First-principles data

Task: estimate the r2SCAN+rVV10 result for the reaction Si-O + HCl → Si-Cl + H-O of one molecule with one Si-O bond in Si27C18O45H54 model of porous organosilicate glass (SiCOH) with two methyls for every three silicon atoms (at one 1.61 Å bond picked as typical, with the attacked Si bonded to 4 O, and the leaving O to 2 Si at an angle of 149° to the bond, in the product) (remark: the glass is a bond-switching model).
Answer: net charge on the attacked Si by Bader partitioning 3.19 e, QTAIM charge of the leaving O atom -1.48 e, Bader charge of the molecule-derived Cl -0.76 e and atoms-in-molecules (AIM) net charge of the transferred hydrogen 0.65 e

Q: What does r2SCAN+rVV10 give for the reaction Si-H + H2 → Si-H + H2 of one molecule with one Si-H bond in hydrogenated amorphous silicon carbon nitride (SiCN:H) with 39 at.% H (model composition Si36N22C28H54) (at one 1.46 Å bond picked for a low product, with the attacked Si bonded to 1 H and 3 N, and the leaving H to 1 Si, in the product) (remark: the glass is a bond-switching model)?
A: The net charge on the attacked Si by Bader partitioning is 3.00 e and the atoms-in-molecules (AIM) net charge of the molecule's attacking hydrogen is -0.70 e.